Mg4Pt2GaGe (P-6m2) | r²SCAN-L (remark: doubtful: it includes the strain energy of another functional's geometry) | heat of formation -0.6 eV atom⁻¹
CdInGaSe2Te2 (C2), +2.4% uniaxial strain along [001], other dimensions held | DFT-PBEsol (remark: doubtful) | average electronic part of the relative permittivity 8.871 | directionally averaged long-wavelength refractive index 2.978